Formula  System  Method  Remark  Result
CHC(O)O* → CO2* + CH* on Ru(10-11)  -  harmonic transition-state theory on r2SCAN+rVV10//rev-vdW-DF2  the same calculation in rev-vdW-DF2 missed its lab check on barriers  log10 of the forward rate constant in s⁻¹ at 200 °C 7.9; log10 of the forward rate constant in s⁻¹ at 300 °C 8.8; log10 of the forward rate constant in s⁻¹ at 400 °C 9.5; lg(k_rev/s⁻¹) at 300 °C, site-normalised, unit coverages -2.2
MoO2Br2(ads) → MoOBr2(ads) + O(ads) on Mo(110) at a Br precoverage of 5.3 nm⁻²  lateral cell area: 1.12 nm²  harmonic transition-state theory on r2SCAN+rVV10//rev-vdW-DF2  the same calculation in rev-vdW-DF2 missed its lab check on clean surfaces' barriers; the layer rearranges into a higher form than its reference, and a lower one may exist; the saddle has no imaginary mode on a rigid slab; may be too fast, as any rise to the separated fragments isn't counted  log10 of the forward rate constant in s⁻¹ at 200 °C 11.1; log10 of the forward rate constant in s⁻¹ at 300 °C 11.4; log10 of the forward rate constant in s⁻¹ at 400 °C 11.6